Computed values

PBEsol gives a neutral missing Co atom (VCo) in Sc4CoPd2Zn (R-3m) (32-atom cell, from the pure elements) a formation energy E_f of 1.07 eV. LDA predicts that neutral Hg on the Si site (HgSi) in Hg2SiTe4 (I-42m) (35-atom cell, from the pure elements) (remark: doubtful: it includes the strain energy of another functional's geometry) has a formation energy E_f of 0.99 eV. AM05 gives a neutral Sb vacancy (site 2 of 2) in Ga7As5Sb2 (P1) (28-atom cell, from the pure elements) (remark: doubtful: it includes the strain energy of another functional's geometry) a formation energy E_f of 2.56 eV. LDA gives a neutral Ca vacancy (10-fold site) in Ca5Ag (C2/m) (36-atom cell, Ag-rich) (remark: doubtful: it includes the strain energy of another functional's geometry) a formation energy E_f of 1.25 eV. optB88-vdW predicts that a neutral As vacancy (site 2 of 5) in In6Ga2P3As5 (P1) (32-atom cell, from the pure elements) (remark: doubtful: it includes the strain energy of another functional's geometry) has a formation energy E_f of 1.80 eV. HSE06+D3(BJ) gives a neutral missing Bi atom (VBi) (6-fold site) in ikunolite (Bi4S3) (R-3m) (28-atom cell, Bi-rich) (remark: doubtful: it includes the strain energy of another functional's geometry) a formation energy E_f of 1.64 eV. TPSS gives a neutral P vacancy (site 2 of 3) in GaAl5P6 (P-4m2) (48-atom cell, from the pure elements) (remark: doubtful: it includes the strain energy of another functional's geometry) a formation energy E_f of 4.32 eV. HSE06 gives a neutral Sc vacancy in ScAsO3 (R3m) (35-atom cell, from the pure elements) (remark: doubtful: it includes the strain energy of another functional's geometry) a formation energy E_f of 11.44 eV. HSE06 predicts that a neutral native C interstitial (C_i) in Hf3Ti2W3C4 (P3m1) (48-atom cell, from the pure elements) (remark: doubtful: it includes the strain energy of another functional's geometry) has a formation energy E_f of -3.04 eV. HSE06 gives a neutral Ga vacancy in LiCd2GaS4 (I-42m) (32-atom cell, from the pure elements) (remark: doubtful: it includes the strain energy of another functional's geometry) a formation energy E_f of 6.93 eV. MACE-MPA-0 (machine-learned potential) predicts that a neutral missing Ru atom (VRu) (site 1 of 4) in Ru6CoCuAl8 (P4/mmm) (32-atom cell, from the pure elements) has a formation energy E_f of 1.33 eV. PBEsol gives a neutral native Mg interstitial (Mg_i) in Mg3CuAl3Ge2 (P31m) (27-atom cell, from the pure elements) (remark: doubtful: a label or description may not fit the structure that was computed) a formation energy E_f of 2.48 eV. HSE06 predicts that a neutral O interstitial defect (O_i) in SrRu2SiP (I4mm) (25-atom cell, from the pure elements) (remark: doubtful: it includes the strain energy of another functional's geometry) has a formation energy E_f of -3.58 eV. PBEsol gives a neutral Al vacancy in Sc4AgZn2Al (R-3m) (32-atom cell, from the pure elements) a formation energy E_f of 1.96 eV. PBEsol predicts that neutral Zr on the Ca site (ZrCa) in CaY2ZrP4 (P2/m) (32-atom cell, from the pure elements) has a formation energy E_f of -1.25 eV. HSE06 predicts that a neutral missing Tl atom (VTl) (site 2 of 2) in SrTl2SnCl6 (R3) (30-atom cell, from the pure elements) has a formation energy E_f of 2.07 eV. r²SCAN+D3(BJ) predicts that a neutral missing Al atom (VAl) (site 1 of 2) in Ti2TaRu6Al3 (P-3m1) (36-atom cell, from the pure elements) has a formation energy E_f of 5.65 eV. SCAN+rVV10 gives a neutral missing In atom (VIn) (site 2 of 2) in MoPt12In3 (P4/mmm) (32-atom cell, from the pure elements) (remark: doubtful: it includes the strain energy of another functional's geometry) a formation energy E_f of 2.92 eV. r²SCAN+SOC gives neutral Cu on the Bi site (CuBi) in Pd9CuBi2 (P4/mmm) (24-atom cell, from the pure elements) (remark: doubtful: it includes the strain energy of another functional's geometry) a formation energy E_f of 1.00 eV. PBEsol gives a neutral Ni-on-Ti antisite in BaTiNiP2 (I-4m2) (25-atom cell, from the pure elements) (remark: doubtful) a formation energy E_f of 1.67 eV. r2SCAN predicts that a neutral missing Zn atom (VZn) in Ta4Ru5Zn (P4/mmm) (40-atom cell, from the pure elements) has a formation energy E_f of 1.87 eV. HSE06 predicts that neutral Y on the Ni site (YNi) in YNiP (P63/mmc) (36-atom cell, from the pure elements) (remark: doubtful: it includes the strain energy of another functional's geometry) has a formation energy E_f of 3.71 eV. r2SCAN predicts that a neutral missing Ge atom (VGe) (site 3 of 5) in Sn3Ge5Si4 (Cm) (36-atom cell, from the pure elements) (remark: doubtful) has a formation energy E_f of 1.87 eV. r2SCAN predicts that a neutral missing Pt atom (VPt) in Ca2PtPd3Al4 (P-4m2) (40-atom cell, from the pure elements) has a formation energy E_f of 2.25 eV.